Simulation summary

r²SCAN predicts that a (10-1) slab of K2Te3Th (C2/m, monoclinic) has an ionization energy of 4.93 eV.
r²SCAN predicts that a (11-24) slab of AsKZn (P6_3/mmc, hexagonal) has an ionization energy of 3.78 eV.